Computed values

ScCo₆Zn₆ (Immm, No. 71) by r2SCAN meta-GGA => mean Bader charge (Sc) 1.62 e, mean Bader charge (Co) -0.26 e, mean Bader charge (Zn) -0.01 e
Ca₂CrRuO₆ (C2/m, No. 12) by r²SCAN+U => mean Bader basin volume (Ca) 11.4 Å³, mean Bader basin volume (Cr) 7.3 Å³, mean Bader basin volume (Ru) 9.6 Å³, mean Bader basin volume (O) 11.9 Å³
Cu₉S₅ (R3̄m, No. 166) by r2SCAN meta-GGA => density 5.90 g/cm³; vs measured: Cu9S5 (digenite): density 5.6 g/cm³
La₄Pt₃ (R3̄c, No. 167) by r2SCAN meta-GGA => reflectance (450 nm) 21 %, reflectance (550 nm) 59 %, reflectance (633 nm) 63 %, reflectance (650 nm) 63 %
Ca₆AgIn₅ (P2/m, No. 10) by r2SCAN meta-GGA => unscreened plasma energy of free electrons 5.14 eV, least unscreened plasma energy over polarisations 4.77 eV, lowest plasmon 10.55 eV, plasmonic quality −ε1/ε2 at 633 nm 0.58, sunlight absorbed by an opaque piece 33 %, daylight through a 10 nm film 36 %
KHF (C2/m) by r²SCAN+rVV10 => volume 16.8 Å³/atom
YNi4Sn12 (Im-3) by r2SCAN meta-GGA => nearest neighbours (Ni–Sn) 2.54 Å, nearest neighbours (Y–Sn) 3.43 Å
C₇H₇Br₂N (P2₁/c, No. 14) by r²SCAN+rVV10 => electron density of states mass 2.8 m_e, effective density of conduction states at 300 K 1.2e+20 per cm³, distance to the next conduction band 0.00 eV, hole mass 4.5 m_e, hole density of states mass 6.7 m_e, effective density of valence states at 300 K 4.3e+20 per cm³
MnCo₃Ge₂ (P3̄m1, No. 164) by r2SCAN meta-GGA => site moments (Mn) 3.33 μB
Sr2CaRh2 (Immm) by r2SCAN meta-GGA => quadrupole coupling size (Ca) 4.84 MHz, highest NQR line (Ca) 0.999 MHz, field gradient Vzz (Rh) 2.28 ×10²¹ V/m², field gradient's asymmetry (Rh) 0.67
Rb₂IF (P4/nmm, No. 129) by r²SCAN shifted to the HSE06 gap with spin–orbit coupling => refractive index at 589 nm (across c) 1.67, refractive index at 589 nm (along c) 1.65
Li₂PbPaCl₈ (P1̄, No. 2) by r²SCAN+rVV10 => electrons per atom (filled shells, Cl 3p) 5.4, band centre from the valence band top (filled shells, Cl 3p) -3.93 eV
YSc₄Mg₂ (Cmmm, No. 65) by r2SCAN meta-GGA => calculated band gap 0.00 eV
Pr₃Si₂ (P4/mbm, No. 127) by r2SCAN meta-GGA => reflectance (450 nm) 42 %, reflectance (550 nm) 44 %, reflectance (633 nm) 47 %, reflectance (650 nm) 48 %
Sc₅SbTe₅ (C2/m, No. 12) by HSE06 hybrid DFT => calculated band gap 0.00 eV
MgCu₄Ag (F4̄3m, No. 216) by r2SCAN meta-GGA => interband ε2 (3 eV) 8.2, interband ε2 (5 eV) 3.1
ZnBeTe₂ (P4̄m2, No. 115) by r²SCAN+rVV10 => elastic constant (C11) 105 GPa, elastic constant (C12) 22.0 GPa, elastic constant (C13) 41.8 GPa, elastic constant (C33) 87.7 GPa, elastic constant (C44) 41.2 GPa, elastic constant (C66) 22.0 GPa
Ca₂Pt₃Ga₅ (Ibam, No. 72) by r2SCAN meta-GGA => formation energy -0.88 eV/atom
Mg₅Rh₂Au (Pbam, No. 55) by r2SCAN meta-GGA => states at the Fermi level 0.46 per eV per atom
BaMg2ZnIn (I4mm) by r2SCAN meta-GGA => electrons per atom (filled shells, Ba 5p) 6.0, band centre from the Fermi level (filled shells, Ba 5p) -13.71 eV, electrons per atom (filled shells, Zn 3d) 10, band centre from the Fermi level (filled shells, Zn 3d) -7.18 eV, electrons per atom (filled shells, In 5s) 1.7, band centre from the Fermi level (filled shells, In 5s) -5.28 eV
Ag₂SiTe₃ (Cc, No. 9) by r²SCAN+rVV10 => band centre from the valence band top (filled shells, Te 5p) -2.94 eV
Re2O5(SO4)2 (Pba2) by r²SCAN+rVV10 => hole mass (along b) 4.6 m_e, hole mass (along c) 6.1 m_e
Sc₄Sb₃ (I4̄3d, No. 220) by r2SCAN meta-GGA => field gradient Vzz (Sc) 0.62 ×10²¹ V/m², field gradient's asymmetry (Sc) 0.00, quadrupole coupling size (Sc) 3.31 MHz, highest NQR line (Sc) 0.710 MHz, field gradient Vzz (Sb) 4.76 ×10²¹ V/m², field gradient's asymmetry (Sb) 0.00
Ni₈Zn₂Sn (C2/m, No. 12) by r2SCAN meta-GGA => net magnetic moment 0.19 μB/atom